[r2SCAN meta-GGA] ZnSc9N10 (R3m, no. 160), element: Sc: mean Sc 2p3/2 core-level shift due to screening = 1.53 eV
[r2SCAN meta-GGA] CaPr2Y2Zn3 (P4/mmm) (remark: 4f moments left out; the magnetic order is undecided): site magnetic moment (max.) = 0.24 μ_B, spontaneous magnetization = 0.03 T, absolute value of the spin polarization at E_F = 11 %
[r2SCAN meta-GGA] ScTaCN (P4/nmm): mass per unit volume = 9.36 g/cc, E_hull (compound itself excluded from the hull) = -3 meV atom⁻¹, cohesive energy per atom = 7.54 eV atom⁻¹, DOS(E_F) = 0.15 per eV per atom
[r2SCAN+rVV10] ThHf8Se18 (R-3m, no. 166): formation enthalpy = -1.56 eV atom⁻¹
[HSE06 hybrid DFT] Sr4As2O (I4/mmm): computed direct band gap = 1.90 eV
[r2SCAN+U] Cu3Ta7O19 (P6_3/mcm, no. 193): formation enthalpy = -2.75 eV atom⁻¹
[HSE06 with spin-orbit coupling where it matters, averaged at 300 K, over all directions] CuAu-I ordered InGaAs2 (P-4m2): average effective mass of holes with the HSE06 hybrid functional = 0.32 m₀
[r2SCAN meta-GGA] LiGeAsO5 (P-1): bulk modulus = 86 GPa